## SrLaCuS3 [Pnma]
DFT-r2SCAN results
bulk modulus K: 67 GPa

## LiBC [P-6m2, hexagonal]
r²SCAN+rVV10 results
modulus of rigidity: 128 GPa
Young's modulus of elasticity: 302 GPa

## HoPb2NaO6 [Pmc2_1, orthorhombic]
DFT-r2SCAN results
density ρ: 8.66 g/cm^3

## PtCuO2 [Pmmm, orthorhombic]
DFT-r2SCAN results
modulus of rigidity: 30 GPa
Young's modulus of elasticity: 85 GPa

## AcAsS [P2_1/m, monoclinic]
r²SCAN+rVV10 results
modulus of rigidity: 44 GPa
Young's modulus of elasticity: 111 GPa

## Co2FeAl [Fm-3m]
DFT-r2SCAN results
volume per atom: 11.3 Å3/atom

## Zr6Sc3C8 [P-31m, trigonal]
DFT-r2SCAN results
formation energy: -0.83 eV atom⁻¹

## MgCaS2 [Pmma, orthorhombic]
an optimally tuned hybrid results
calculated Eg: 4.66 eV

## Zn8N3H8O2F11 [Pm, monoclinic]
r²SCAN+rVV10 results
ε_STH − ε_VBM: 1.88 eV
STH binding energy: 0.82 eV

## Sc2Pt2SnTe [P-4m2], (112) surface
r²SCAN+rVV10 results
work function Φ: 4.04 eV

## In2P2Se3S5 [P21]
HSE06+D3 results
formation energy: -0.41 eV atom⁻¹

## HfSiSe [I4/mmm, tetragonal]
r²SCAN+rVV10 results
modulus of rigidity: 55 GPa
Young's modulus of elasticity: 127 GPa